Q: What does r2SCAN+rVV10 give for Cl-covered Ni(111) at a coverage of 9.6 Cl atoms/nm², starting from the clean surface (A = 0.62 nm² per surface cell) (remark: from a provisional projection)?
A: The mean ICOHP per Cl–Ni bond for Cl adsorbed in an fcc hollow and coordinated to 3 Ni is -1.55 eV and the average order of the Cl–Ni bonds as given by ICOBI for added chlorine occupying an fcc hollow and attached to 3 Ni is 0.23.

Q: What does scalar-relativistic CCSD(T) give for a two-atom system of uncharged Ar and Sb in free space (lowest-energy electronic solution found, vs. two non-interacting atoms) (remark: not checked against measurements)?
A: The two-body interaction energy at 0.9 Å separation is 238.3 eV, the two-body interaction energy at 1 Å separation is 161.9 eV, the two-body interaction energy at 1.1 Å separation is 112.2 eV, the two-body interaction energy at 1.2 Å separation is 78.04 eV, the two-body interaction energy at 1.3 Å separation is 54.10 eV and the two-body interaction energy at 1.4 Å separation is 37.38 eV.

Task: estimate the HSE06 on r2SCAN geometries result for a Zn atom (bonded to 4 O; to 5 O without the defect; 2.08 Å from the defect) at an O vacancy (charge 0; the missing O was bonded to 2 In and 1 Zn; nearest metals In at 2.0 Å, Zn at 2.1 Å, In at 2.6 Å, In at 2.7 Å and Ga at 3.4 Å) in amorphous In-Ga-Zn-O (In:Ga:Zn = 3:1:1) (remark: such values missed their lab check; a learned potential made the glass; it may ionize in a larger cell).
Answer: ⁶⁷Zn quadrupolar coupling constant C_Q -14.7 MHz

Task: estimate the r2SCAN ΔSCF on r2SCAN+rVV10 geometries result for a C atom (in C5H3F6O2; bonded to 3 F and C; one of 2 alike) of reacted hexafluoroacetylacetone (enol) (turned into C5H3F6O2 (with H from the slab, on Si)) on Si(111), with one H on each top Si atom (coverage 0.87 per nm²) (remark: its lab check passed, but had no case like this; other products may be lower; less sure, as electrons probably drifted into a level that the hole pulls down).
Answer: C 1s binding energy (referenced to the vacuum level of the adsorbate-free surface, calibrated to one measured line) 297.05 eV

Task: estimate the transition-state theory on ωB97M-V//r2SCAN+rVV10 result for the reaction [C4H9S]* + MoO2Cl2 → Cl* + [C4H9S]MoO2Cl at a full inhibitor layer of butanethiol (bound by BuSH + OH* → C4H9S* + H2O; 3.1 per nm²) on a-Ta2O5 (4.7 OH/nm²) (surface cell area 1.27 nm², p = 10 Pa) (remark: not checked against measurements; one patch of a glass that a learned potential made; the slab has a lower form; with estimated vibrations).
Answer: Arrhenius activation energy of the gaseous product's desorption step, 400 °C 1.19 eV and log10 of the desorption rate constant of the gaseous product in s⁻¹ at 400 °C 11.5

Q: What does RPBE at r2SCAN's lattice give for vanadium incorporated on the Si sublattice complexed with antisite Si on the C sublattice in 4H-SiC (4H polytype, charge +1, C3v symmetry, atom: the defect's Si, with 3 Si and 1 V as neighbours)?
A: The Einstein wavenumber ν̃_E in the stiffest direction with the remaining atoms held fixed is 459 cm^-1.

Q: What does harmonic transition-state theory on optB88-vdW//rev-vdW-DF2 give for the reaction CH2C(O)CHC(CH2)O* + O* → CH2C(O)CHC(CH)O* + OH* on Ru(10-11) (remark: the same calculation in rev-vdW-DF2 missed its lab check on barriers)?
A: The base-10 logarithm of the per-site forward rate constant in s⁻¹ at 200 °C and unit coverages is -4.8, the base-10 logarithm of the per-site forward rate constant in s⁻¹ at 300 °C and unit coverages is -1.7, the base-10 logarithm of the per-site forward rate constant in s⁻¹ at 400 °C and unit coverages is 0.5 and the log10(k_rev/s⁻¹) at 300 °C, per site at unit coverages is 4.7.

Task: estimate the B2GP-PLYP-D3(BJ)//ωB97X-D3(BJ) result for the gas-phase dissociation SiMe2(iBu) → SiMe2 + iBu (remark: not checked against measurements).
Answer: dissociation energy at 0 K 2.59 eV

Task: estimate the DFT-PBEsol result for Sr2Pd2Al (Fdd2) (r2SCAN structure, axes c < a < b).
Answer: G/A (ballistic) across (001) 0.203 ×10¹⁵ S/m², G/A (ballistic) across (100) 0.231 ×10¹⁵ S/m², G/A (ballistic) across (010) 0.312 ×10¹⁵ S/m², G/A (ballistic) across (110) 0.257 ×10¹⁵ S/m², G/A (ballistic) across (101) 0.217 ×10¹⁵ S/m² and G/A (ballistic) across (011) 0.224 ×10¹⁵ S/m²

Q: What does r2SCAN+rVV10//rev-vdW-DF2 give for Ni(PF3) adsorbed on the NiSi (010) facet terminated by nickel and silicon (b axis shortest, c axis longest) (remark: the same calculation in rev-vdW-DF2 missed its lab check)?
A: The E_f (vs. Ni(s), HF(g), PH3(g), H2(g)) is -3.70 eV.

Task: estimate the DFT-r2SCAN result for interstitial N complexed with B incorporated on the Al sublattice (N_i–B_Al) in aluminum nitride AlN (charge state +3).
Answer: Bader partial charge q on one nitrogen atom lying 0.7 Å from the defect center -0.48 e, Bader partial charge q on one nitrogen atom lying 1.7 Å from the defect center -1.02 e, q_Bader(N) at 1.8 Å from the defect centre (mean of 2 atoms, lower-valued of 2 distinct sets there) -2.30 e, N QTAIM charge (single atom, 1.8 Å from the defect centre, higher-valued of 2 site types there) -1.22 e, Bader partial charge q on one nitrogen atom lying 3.1 Å from the defect center -2.38 e and Bader partial charge q on one aluminum atom lying 3.1 Å from the defect center 2.38 e

Q: What does scalar-relativistic r2SCAN give for a two-atom system of uncharged Sr and Cs in free space (lowest-energy state found, separate α and β spatial orbitals)?
A: The ⟨S**2⟩ at r = 0.8 Å is 0.76, the ⟨S**2⟩ at r = 0.9 Å is 0.76, the ⟨S**2⟩ at r = 1 Å is 0.76, the ⟨S**2⟩ at r = 1.1 Å is 0.76, the ⟨S**2⟩ at r = 1.2 Å is 0.76 and the ⟨S**2⟩ at r = 1.3 Å is 0.82.

Task: estimate the DFT-PBEsol result for C on O's site in a stack of monoclinic HfO2(010) between W(110) electrodes (d = 1.4 Å from the electrode's outermost plane, interface 1, 1 Hf + 2 W coordination, 9.4×10¹³ cm^-2) (remark: one site in one model; the defect moves or rebonds away from this site; includes a wider rearrangement of the stack; only its sign was checked against measurements).
Answer: shift in electron barrier height (positive if the EWF increases) 0.04 eV

Q: What does r2SCAN ΔSCF on HSE06 geometries give for a Zr atom (bonded to 6 O at 2.00 to 2.73 Å; 2.0 Å from the defect's centre; 0.5 Å into the amorphous ZrO2 from the interface) at an O vacancy (charge 0; 0.6 Å into the amorphous ZrO2 from the interface) in a stack of bilayer of a-ZrO2 on top of a-Al2O3 (remark: atoms' shifts narrowly missed their lab check; one small model of the interface)?
A: The defect-induced shift in the Zr 3d binding energy of the same atom is -0.93 eV.

Task: estimate the PBEsol on r2SCAN+rVV10 geometries result for S substituting for O at the 180° domain wall on (010) in ferroelectric orthorhombic (Pca2_1) Hf0.5Zr0.5O2 (opposite sign of tetragonal distortion in the two domains, no polar-layer offset, local Pbca structure, cations layered along [001], defect of charge 0 at fractional coordinates (0.25, 0.75, 0.25) of the paraelectric parent, 3-coordinated oxygen site, wall area 53 Å² per defect, oxygen crosses the cation plane as the wall moves) (remark: not checked against measurements).
Answer: barrier to the wall stepping through the defect in the more favourable direction 0.655 eV, energy barrier for the domain wall to step through the defect in the harder direction 0.675 eV, overall migration barrier of the domain wall past the defect in the easier direction 0.790 eV, ΔE_barrier for the DW to pass the defect, overall, harder direction 0.790 eV and energy barrier for moving the defect-free domain wall over the same wall area 0.729 eV

Task: estimate the r2SCAN on PBEsol geometries result for W on an interstitial site at the 90° (edge) 1/2⟨111⟩ dislocation in W (Im-3m) (b = 1/2⟨111⟩, line direction ⟨112⟩, slip plane (110), defect spacing of 7.7 Å along the line) (remark: this method missed its lab check; may not be converged with the cell's size).
Answer: dislocation binding energy Eb (Eb > 0 means attraction) 9.47 eV

Q: What does DFT (LDA) give for Y/Ta-codoped ZrO2 in the antipolar Pbca phase, 12.5 cation% Y and 12.5 cation% Ta (stress-free, Zr24Y4Ta4O64 SQS supercell, one configuration) (remark: not checked against measurements)?
A: The short lattice constant of the pseudocubic cell is 4.999 Å, the intermediate pseudo-cubic cell parameter is 5.046 Å and the maximum pseudocubic lattice parameter is 5.213 Å.

Task: estimate the r2SCAN+rVV10 result for one H2 molecule in TiO2 with an amorphous structure (at the transition state in the bottleneck of one simulation cell, within a ring of 5 Ti and 5 O, centered 1.64 Å from the nearest atom of the unperturbed glass, shortest contact H···O 1.85 Å) (remark: a learned potential made the glass; for the intact gas, which may also react with the glass; a lower path may be missing).
Answer: net Bader charge on the molecule 0.00 e, molecular bond length 0.749 Å, maximum displacement d_max of any glass atom 0.53 Å and glass strain energy 0.58 eV

Task: estimate the transition-state theory on RPBE with r2SCAN+rVV10's prefactor result for a single Mo adatom at a close-packed step, with Zn in every second site of its edge, of Mo(110) (remark: the same calculation in r2SCAN+rVV10 missed its lab check on barriers; the adatom is metastable, as it's lower once it enters or rearranges the surface; the added element's arrangement is assumed).
Answer: hopping rate per path along the step edge, at its foot, at 25 °C 2.6 s⁻¹, hopping rate per path along the step edge, at its foot, at 100 °C 630 s⁻¹, hopping rate per path along the step edge, at its foot, at 250 °C 320000 s⁻¹ and hopping rate per path along the step edge, at its foot, at 400 °C 1e+07 s⁻¹

Task: estimate the ωB97X-D3(BJ) result for gaseous In(SiH3)⁻ (doublet, anion of: (silyl)indium).
Answer: r(In-Si) 2.699 Å

Q: What does r2SCAN+rVV10 give for pseudomorphic Ag on Ru(0001)?
A: The in-plane biaxial strain relative to the film's own bulk fcc (111) (positive = tensile) is -6.5 %.

Task: estimate the DLPNO-CCSD(T)/CBS//B3LYP-D4 plus ωB97M-V/SMD solvation with no outer waters and a literature proton hydration energy result for the aqueous equilibrium [TiCl(OH)3(H2O)2] + Cl⁻ + H⁺ ⇌ [TiOCl2(H2O)3] + H2O (remark: not checked against measurements, and ωB97M-V/SMD's mean absolute error on binding constants is 8.1 log units; a structure keeps a stray imaginary mode).
Answer: decadic logarithm of Keq at 25 °C 15.7

Q: What does transition-state theory with Eckart tunneling on PBE0-D3(BJ)//ωB97X-D3(BJ) give for the gas-phase reaction HN(CH3)2 + Si(OH)3(Si(OH)3) → SiH(OH)3 + Si(OH)3(N(CH3)2) (second reactant: a molecular model of an oxygen vacancy, which is an Si-Si bond; surface modeled: silica) (remark: not checked against measurements)?
A: The log10 k at 100 °C (high-pressure limit, k in cm³ molecule⁻¹ s⁻¹) is -24.1, the log10 k at 200 °C (high-pressure limit, k in cm³ molecule⁻¹ s⁻¹) is -22.4, the log10 k at 300 °C (high-pressure limit, k in cm³ molecule⁻¹ s⁻¹) is -21.2 and the log10 k at 400 °C (high-pressure limit, k in cm³ molecule⁻¹ s⁻¹) is -20.4.

Task: estimate the DFT-HSE06 result for near-interfacial V_O in an amorphous HfO2/InGa3Zn2O8 bilayer, both layers amorphous (a-InGa3Zn2O8 side, 6.3 Å from interface 1, local coordination 2 Ga + 1 In, Fermi level at the valence band maximum of a-InGa3Zn2O8, O2 molecule reference) (remark: one site in one model; not checked against measurements).
Answer: E_form(q = +1) 2.27 eV and E_form(q = 0) 3.61 eV

Task: estimate the HSE06-D3(BJ)//r2SCAN+rVV10 result for the reaction O-GaMe2* → O-Ga(CH2)* + CH4 (hydrogen transfer between ligands; following O-H* + GaMe3 → O-GaMe2* + CH4; the grafted Ga is bonded to one O and one OH of the surface) on α-cristobalite SiO2(101) with 4.9 single silanols per nm² (1.63 nm² cell) (remark: not checked against measurements; other bonds change too).
Answer: ΔE_rxn (separated products) -0.26 eV, energy change of reaction up to the adsorbed products -0.43 eV and desorption energy of the gaseous product 0.16 eV

Q: What does B2GP-PLYP-D3(BJ)//ωB97X-D3(BJ) give for the gas-phase dissociative electron attachment e⁻ + HNsBu2 → CH3CH2CH(CH3)NH⁻ + CH3CHCH2CH3 (parent molecule: di-sec-butylamine) (remark: not checked against measurements)?
A: The reaction threshold energy from thermochemistry at 0 K is 2.60 eV.

Task: estimate the LAK on r2SCAN geometries result for InGaZnO4 (R3m) doped with antimony to 7.7×10²⁰ atoms/cm³ (6.25% of the zinc sites) (Ga/Zn layer-ordered crystal, periodic neutral dopants on Cs sites, pristine r2SCAN cell, no SOC) (remark: the same calculation in HSE06 missed its lab check).
Answer: Moss–Burstein shift from rigid-band filling of the pure host to the same electron concentration 0.979 eV, optical effective mass for the same electron doping modeled by a rigid Fermi-level shift in the undoped host 0.394 m_0 and bare plasma frequency ωp of the pristine host under rigid-band n-type doping to the same carrier density 1.64 eV

Task: estimate the PBEsol ΔSCF on r2SCAN+rVV10 geometries result for a surface Zn atom (bonded to 3 O, and to Cl of the adsorbate; 2.7 Å below the adsorbate-free surface's top heavy atom) beside intact adsorbed BCl3 on bare a-InGaZnO4 surface (adsorbate coverage of 0.86 per nm²) (remark: its lab check passed, but had no case like this; one small patch, and a learned potential made the glass; partly dissociated, with a bond stretched by over 18%; at best metastable, as a reacted form is lower).
Answer: Zn 2p3/2 core-level shift with respect to the substrate line 0.24 eV

Q: What does PBEsol + dilute-defect thermodynamics give for CuAl2 (I4/mcm) (0.2 at.% excess Al) (remark: the same calculation in r2SCAN missed its lab check on diffusion in compounds; a lower path may exist)?
A: The effective activation energy for diffusion in the basal plane via the Cu antisite-vacancy pair at 300 °C (formation + migration) is 3.56 eV and the effective Ea of diffusion by the divacancy mechanism at 300 °C, basal plane, sum of formation and migration energies is 2.65 eV.

Task: estimate the LAK result for Ni2ScAl intermetallic (Fm-3m) (cell and coordinates from the r²SCAN meta-GGA).
Answer: ⟨vF⟩ 5.14 ×10⁵ m/s

Q: What does r2SCAN+rVV10 give for ZnO (wurtzite), Si content 2.08% of cation sites, compensating cation vacancies 2.08% of cation sites (stress-free, Zn46SiO48 SQS supercell, one configuration) (remark: not checked against measurements)?
A: The longitudinal wave velocity along the c axis at constant electric displacement is 6.36 km/s.

Q: What does DFT (LDA) give for Mg-Si co-doped wurtzite AlN with 16.7% Mg and 16.7% Si on the cation sites (stress-free, single Al32Mg8Si8N48 special quasirandom structure, collective polarization reversal through the hexagonal-BN-like intermediate) (remark: not checked against measurements)?
A: The transition-state energy for polarization switching, relative to the initial polar state is 203.5 meV per formula unit, the total energy change on polarization reversal with the dopant configuration frozen is 0.6 meV per formula unit and the half of the polarisation reversal 2P_s along the c-axis is 135.6 μC/cm².